Simulation summary

MgZnCd₂Te₄ (space group Cm, no. 8), +3% (010) biaxial strain / r²SCAN (remark: doubtful) / static dielectric constant ε0: 10.4
Mg₄PdAl (space group I422, no. 97) / r²SCAN / DOS near EF (about ±0.2 eV): 0.301 states/eV per atom
Sc2Te3 (space group R-3c) / GGA-PBEsol / bulk modulus: 52 GPa
SrAu₂Al (space group R3̄m, no. 166) / GGA-PBEsol / ρ0λ within the basal plane: 9.348 10⁻¹⁶ Ω m² / Poisson's ratio (Voigt–Reuss–Hill average): 0.318 / speed of sound (longitudinal, polycrystalline): 3.301 km s⁻¹ / speed of sound (shear waves, polycrystal): 1.707 km s⁻¹ / Debye temperature from elastic constants: 199.4 K
zinc-blende magnesium selenide, +1.2% (111) biaxial strain / PET-OMAD-S (machine-learned potential) / mean atomic volume: 26.5 Å^3/atom
YAgSe₂ (space group P2/m, no. 10) / LAK (remark: doubtful: it includes the strain energy of another functional's geometry) / formation enthalpy: -1.38 eV per atom
K₂PBr₅ (space group I4mm, no. 107), keeping the K₂PCl₅ lattice / r²SCAN / theoretical minimum direct band gap: 2.717 eV
manganese ditelluride (MnTe₂) (space group P3̄m1, no. 164) / r2SCAN+rVV10 / formation enthalpy: -0.42 eV per atom; vs experiment: MnTe2 (Pa-3): formation enthalpy -125.6 kJ/mol